orthorhombic In$_{6}$P$_{4}$SbAs [C222] by LDA (remark: doubtful: it includes the strain energy of another functional's geometry) => energy of mixing from In3P2As and In3P2Sb in the I-4m2 structure 1.952 meV/atom